{"compound": "MnAl6", "space_group": "No. 63", "system": "[001] axis strained by -2.25%, remaining dimensions unchanged", "method": "HSE06 hybrid DFT", "DOS near EF (about ±0.4 eV) [states/eV per atom]": 0.213, "strain energy Es [meV per atom]": 4.740, "longitudinal stress in uniaxial tension (+) or compression (−) [GPa]": -4.726}
{"compound": "LiNbIrAl", "space_group": "No. 131", "method": "r2SCAN meta-GGA", "DOS near EF (about ±0.4 eV) [states/eV per atom]": 0.295, "energy difference ΔE with respect to the F-43m ordered configuration [meV per atom]": 169.4}
{"compound": "Ta2IrAl3", "space_group": "No. 194", "system": "P = 8 GPa", "method": "TPSS", "DOS near EF (about ±0.4 eV) [states/eV per atom]": 0.502}
{"compound": "Ti5MoFe6", "space_group": "No. 71", "method": "GGA-PBEsol", "DOS near EF (about ±0.4 eV) [states/eV per atom]": 0.857, "spin polarization near the Fermi level [%]": 31.27, "largest atomic spin magnetic moment [Bohr magnetons]": 0.540}
{"compound": "RhCo3Ni2Al6", "space_group": "No. 139", "method": "HISS", "DOS near EF (about ±0.4 eV) [states/eV per atom]": 0.188, "spin polarization near the Fermi level [%]": 9.87, "largest atomic spin magnetic moment [Bohr magnetons]": 1.571}
{"compound": "Cu2ZnSiTe4", "space_group": "No. 39", "method": "HSE06 hybrid DFT", "DOS near EF (about ±0.4 eV) [states/eV per atom]": 0.100}
{"compound": "TiMo3SSe7", "space_group": "No. 6", "method": "r2SCAN meta-GGA", "DOS near EF (about ±0.4 eV) [states/eV per atom]": 0.353}
{"compound": "MgCr5S8", "space_group": "No. 216", "method": "DFT-LDA", "DOS near EF (about ±0.4 eV) [states/eV per atom]": 0.451, "spin polarization near the Fermi level [%]": 44.69, "largest atomic spin magnetic moment [Bohr magnetons]": 3.334}
{"compound": "Hf4TiSe5Te5", "space_group": "No. 156", "method": "rev-vdW-DF2", "DOS near EF (about ±0.4 eV) [states/eV per atom]": 0.331}
{"compound": "C14 ZrMn2", "space_group": "P63/mmc", "system": "no spin", "method": "rev-vdW-DF2", "DOS near EF (about ±0.4 eV) [states/eV per atom]": 1.423, "energy difference ΔE with respect to the ferromagnetically initialised state [meV per Mn atom]": 2.99}
{"compound": "AgCu2GaTe4", "space_group": "Amm2", "method": "r2SCAN meta-GGA", "DOS near EF (about ±0.4 eV) [states/eV per atom]": 0.475, "energy difference ΔE with respect to the I-42m ordered configuration [meV per atom]": 4.859}
{"compound": "RhCo2Ni8", "space_group": "C2/m", "system": "-1.6% biaxial strain in the (010) plane", "method": "GGA-PBEsol", "DOS near EF (about ±0.4 eV) [states/eV per atom]": 1.338, "spin polarization near the Fermi level [%]": -52.19, "largest atomic spin magnetic moment [Bohr magnetons]": 1.716, "strain energy Es [meV per atom]": 5.569, "average in-plane stress (tensile positive) [GPa]": -5.178}
{"compound": "NiAg2Cu2Ir2", "space_group": "No. 1", "system": "P1 ordering, 68% unlike pairs", "method": "HSE12s", "DOS near EF (about ±0.4 eV) [states/eV per atom]": 0.475}
{"compound": "Mn2Ga2AlIn", "space_group": "No. 38", "method": "GGA-PBEsol", "DOS near EF (about ±0.4 eV) [states/eV per atom]": 0.584, "spin polarization near the Fermi level [%]": -8.60, "largest atomic spin magnetic moment [Bohr magnetons]": 1.604}
{"compound": "ZrNbSn2Se8", "space_group": "No. 6", "method": "HSE06+D3(BJ)", "DOS near EF (about ±0.4 eV) [states/eV per atom]": 0.165}
{"compound": "MnFe2Al4", "space_group": "No. 166", "method": "GGA-PBEsol", "remark": "doubtful", "DOS near EF (about ±0.4 eV) [states/eV per atom]": 0.453, "largest atomic spin magnetic moment [Bohr magnetons]": 2.792}
{"compound": "Sn4SSe6Te", "space_group": "No. 156", "system": "+3% [11-20] uniaxial strain", "method": "HSE06+D3(BJ)", "DOS near EF (about ±0.4 eV) [states/eV per atom]": 0.093}
{"compound": "Sc6Ru3Pd2", "space_group": "No. 71", "method": "DFT-LDA", "DOS near EF (about ±0.4 eV) [states/eV per atom]": 0.525}
{"compound": "FeCo2Ni9", "space_group": "No. 123", "system": "P = 4 GPa", "method": "r2SCAN+rVV10", "DOS near EF (about ±0.4 eV) [states/eV per atom]": 1.056, "spin polarization near the Fermi level [%]": -74.07, "largest atomic spin magnetic moment [Bohr magnetons]": 3.121}
{"compound": "Y4GeBiSe2", "space_group": "No. 74", "system": "Imma ordering, 62% unlike pairs", "method": "GGA-PBEsol", "DOS near EF (about ±0.4 eV) [states/eV per atom]": 0.275, "energy difference ΔE with respect to the P2/m ordered configuration [meV per atom]": 17.09}
{"compound": "Ba3Ni2O6", "space_group": "No. 139", "method": "DFT-LDA", "DOS near EF (about ±0.4 eV) [states/eV per atom]": 0.729, "spin polarization near the Fermi level [%]": -0.92, "largest atomic spin magnetic moment [Bohr magnetons]": 0.292}
{"compound": "Hf5Zr3N8", "space_group": "No. 10", "method": "GGA-PBEsol", "DOS near EF (about ±0.4 eV) [states/eV per atom]": 0.285}
{"compound": "PdSe2", "space_group": "No. 205", "method": "optPBE-vdW", "DOS near EF (about ±0.4 eV) [states/eV per atom]": 0.585, "Hill-averaged shear modulus GH [GPa]": 17.22, "modulus of elasticity (Hill average) [GPa]": 48.23, "total energy relative to the octahedrally coordinated 1T polytype [meV per atom]": 25.46, "Hill-averaged Poisson ratio": 0.401, "vL (polycrystal) [km/s]": 3.856}
{"compound": "CoRuFe16", "space_group": "C2/m", "method": "r2SCAN meta-GGA", "DOS near EF (about ±0.4 eV) [states/eV per atom]": 1.569}